First-principles data

formula & space group & system & method & remark & result \\
\hline
trigonal Br6Li2Pd & P-31m, trigonal & - & vdW-DF2 & - & lowest ω_opt(Γ) (< 0 if imaginary) 46.70 cm^-1 \\
Ge2ZrF8 & C2/m & sheet, 1 layer & r2SCAN+rVV10 & - & cleavage energy Ecl 0.2 J/m² \\
rhombohedral CCrN3Ti3 & R3m, rhombohedral & - & PBEsol & - & density of states within about 0.4 eV of the Fermi energy 0.382 states/eV per atom; DOS spin polarization near EF 3.75 %; maximum site-projected spin moment 1.989 Bohr magnetons \\
rhombohedral Al8C3N4 & R-3m, rhombohedral & Be-for-Al substitution (next to 3 C), 1 in 24 & OFR2 & - & density of states within about 0.4 eV of the Fermi energy 0.116 states/eV per atom \\
cubic Laves phase Co2Nb & - & Hf-for-Co substitution, 1 in 16 & vdW-DF-C09 & - & density of states within about 0.4 eV of the Fermi energy 1.477 states/eV per atom \\
monoclinic Cu5Ni6Ta & P2/m, monoclinic & - & EAM (force field) & - & K0 161 GPa \\
monoclinic NiO4V(001) & C2/m, monoclinic & 6.0 Å film & PBEsol & - & γ_surf 0.5 J/m² \\
cubic AlMgRhZr & F-43m, cubic & Hg-for-Al substitution, 1 in 8 & MS1 & - & calculated largest energy gap near the Fermi level 0.565 eV; calculated HOMO-LUMO gap 0.000 eV \\
tetragonal Cd2GeP4Sn & I-4, tetragonal & Bi-for-Sn substitution, 1 in 4 & r2SCAN & doubtful & net spin magnetic moment per cell 0.110 Bohr magnetons; maximum site-projected spin moment 0.012 Bohr magnetons \\
SrIrZnO5 & C2/c & Ga substituting for Zn, 1 in 4 & BEEF-vdW & - & density of states within about 0.4 eV of the Fermi energy 0.564 states/eV per atom; DOS spin polarization near EF -10.27 %; net spin magnetic moment per cell 5.193 Bohr magnetons; maximum site-projected spin moment 1.060 Bohr magnetons \\
Zr6Sc2Si & Immm & - & r2SCAN & - & V/N 22 Å^3/atom \\
beta-Ge3N4 & P63/m, hexagonal & Ni-for-Ge substitution, 16.7% Ni & MS-B86bl & - & net spin magnetic moment per cell 2.083 Bohr magnetons; maximum site-projected spin moment 1.216 Bohr magnetons \\
In2PbF4 & I4/mmm & - & r2SCAN & doubtful: it includes the strain energy of another functional's geometry & formation energy per atom -2.1 eV/atom \\
full-Heusler Ni2SnTi & - & Si-for-Sn substitution, 1 in 8 & r2SCAN & - & substitution energy -1.0 eV \\
BaB6 & Pm-3m & Sr substituting for Ba, 1 in 4 & r2SCAN & - & lattice constant a 4.250 Å; doped-site bond distance d_avg, averaged over the 24 nearest neighbours 3.127 Å; ΔV/V (per-atom volumes) -1.280 % \\
monoclinic Ni4ScTi7 & Cm, monoclinic & far pair & r2SCAN & - & density of states within about 0.4 eV of the Fermi energy 1.130 states/eV per atom; E_int of the pair (< 0 for attraction) -0.265 eV \\